Computed values

SnSb3 (space group R-3m) by HSE06 -> electronic DOS in a window of about ±0.2 eV centered on the Fermi energy 0.240 states/eV per atom
CaCd2SSe2 (space group Imm2, orthorhombic) by PET-OMat-S (machine-learned potential) -> volume per atom 30.4 Å³/atom
Ga4Al3InAs6P2 (space group Cm, monoclinic) by PBEsol -> directional harmonic mean hole mass ⟨1/mh*⟩⁻¹ 0.171 m₀
uranium lanthanum oxide ULa2O6 (space group P-3m1, trigonal) by LDA+U -> static dielectric constant ε0 19.9
Rh7Zn intermetallic (space group Fm-3m, cubic) by HSE06 -> compression modulus 266 GPa
C2H6Hg2O6S2 (space group C2/c, monoclinic), pressurized to 6 GPa by r²SCAN+D4 -> average electron effective mass 0.71 m₀
Ti5Mn3 intermetallic (space group P4/mmm, tetragonal), in the Zr5Mn3 lattice by r2SCAN (remark: doubtful) -> spectral reflectance at 589 nm 45.69 %, refractive index at 589 nm 3.107, extinction coefficient κ (λ = 589 nm) 2.453, refractive index at 193 nm 1.131, extinction coefficient κ (λ = 193 nm) 1.715
GeAt2 (space group P63mc, hexagonal) by rev-vdW-DF2 -> volume per atom 38.1 Å³/atom
magnesium lead mercury telluride MgPb2Hg2Te5 (space group Imm2, orthorhombic) by r2SCAN (remark: doubtful) -> average electron effective mass 0.43 m₀
Ag5Li3 intermetallic (space group P4/mmm, tetragonal), +1% biaxial strain parallel to (110), zero out-of-plane strain by optB88-vdW -> electronic DOS in a window of about ±0.2 eV centered on the Fermi energy 0.357 states/eV per atom
C12H8N2Te4 (space group P-1, triclinic), (001) biaxial strain, ε = +2% by r²SCAN+rVV10 -> volume per atom 13.1 Å³/atom
niobium molybdenum selenide NbMoSe4 (space group Pm, monoclinic) by r2SCAN (remark: doubtful: it includes the strain energy of another functional's geometry) -> ΔEf -0.85 eV atom⁻¹
infinite-layer SrCuO2 (space group P4/mmm) by rMS-RPBEl -> volume per atom 13.7 Å³/atom
V2ZrPd4Ge2Si2 (space group Immm), on the lattice of Hf2ZrPd4Ge2Si2 by HSE06 -> theoretical bandgap energy 0.00 eV
SrGe2I6 (space group C2/m, monoclinic), (001) biaxial strain, ε = -2% by r2SCAN (remark: doubtful) -> directional harmonic mean hole mass ⟨1/mh*⟩⁻¹ 0.975 m₀
Nb2Mo2SeTe7 (space group P3m1) by SevenNet-l3i5 (machine-learned potential) (remark: doubtful: it includes the strain energy of another functional's geometry) -> ΔEf -0.39 eV atom⁻¹
Mn3Al5 intermetallic (space group Cmmm, orthorhombic) by SevenNet-0 (machine-learned potential) (remark: doubtful: it relaxed to a cell whose proportions differ from the given one's by over 8%) -> volume per atom 13.5 Å³/atom
potassium niobium selenide KNbSe3 (space group Pm-3m, cubic) by HSE12 -> theoretical bandgap energy 0.00 eV
Ti4CoCu8Al3 intermetallic (space group P4/mmm, tetragonal) by PET-OMat-S (machine-learned potential) -> Voigt–Reuss–Hill shear modulus 37.63 GPa, E_VRH 102.7 GPa, elastic tensor component C11 133.6 GPa, elastic tensor component C12 120.8 GPa, elastic tensor component C13 122.5 GPa, elastic tensor component C33 145.6 GPa
Ta5Ag3 intermetallic (space group C2/m, monoclinic), (010) biaxial strain, ε = +0.8% by EAM (force field) -> volume per atom 18.4 Å³/atom
Ba2GaO3Br (space group P4/nmm, tetragonal) by PBEsol (remark: without LO-TO splitting) -> ω_max(Γ) 588 1/cm
indium thallium fluoride InTlF6 (space group R-3, rhombohedral) by HSE06+BSE -> exciton binding energy (lowest direct state) 1.086 eV, energy of the lowest optically active exciton 3.740 eV, RI at 589 nm (incl. excitons) 1.637
Pt2Ni2CoRu3 intermetallic (space group I4mm, tetragonal) by MS0 (remark: doubtful: it includes the strain energy of another functional's geometry) -> ΔEf 0.06 eV atom⁻¹
InBP2 (space group P-4m2, tetragonal) by MACE-MPA-0 (machine-learned potential) -> compression modulus 81 GPa
potassium lithium cadmium oxide KLiCd3O4 (space group Cm, monoclinic) by MACE-MPA-0+D3(BJ) (machine-learned potential) -> Voigt–Reuss–Hill shear modulus 24.81 GPa, E_VRH 66.15 GPa, Poisson's ratio (Hill) 0.333, longitudinal wave speed cL in a polycrystal 4.291 km/s, transverse wave speed cT in a polycrystalline solid 2.147 km/s, θD from the mean sound velocity 288.6 K
In3Al2As2Sb3 (space group Cm, monoclinic) by HSE06 -> theoretical bandgap energy 0.74 eV
nickel aluminum selenide NiAl2Se4 (space group C2/m, monoclinic) by LDA (remark: not the ground state; doubtful: it includes the strain energy of another functional's geometry) -> ΔEf -0.59 eV atom⁻¹
HSbTe2 (space group C2/m, monoclinic) by LDA -> ΔEf 0.04 eV atom⁻¹
Ba2CaCu2Tl2O8 (space group I4/mmm, tetragonal), pressurized to 12 GPa by r2SCAN -> a 3.740 Å, c lattice constant 28.74 Å, theoretical density 8.087 g/cm³, mean distance to the closest neighbouring atom 2.073 Å, d_min(Ca–first shell) 2.397 Å, longest Ca bond length in the first coordination shell 2.397 Å; vs lab value: Ba2CaCu2Tl2O8 (2212, I4/mmm) at ambient pressure: density = 7.46 g/cm³ (theoretical density of ideal crystal); Ba2CaCu2Tl2O8 (Tl-2212, tetragonal I4/mmm) at ambient pressure: a = 3.856, c = 29.34 Å (single crystal, X-ray diffraction)
Y4PAsSb2 (space group P2/m, monoclinic), in the Sc4PAsSb2 lattice by r²SCAN-L -> electronic DOS in a window of about ±0.2 eV centered on the Fermi energy 0.142 states/eV per atom
Fe2Pd3Ni (space group C2/m) by MACE-MPA-0 (machine-learned potential) -> softest optical mode frequency at q = 0 (negative if unstable) 99.10 1/cm
barium strontium calcium oxide Ba3Sr2CaO6 (space group C2, monoclinic) by HSE06 -> a 6.516 Å, lattice parameter b 11.24 Å, c lattice constant 6.453 Å, theoretical density 5.377 g/cm³, mean distance to the closest neighbouring atom 2.535 Å, β (conventional cell) 109.1 °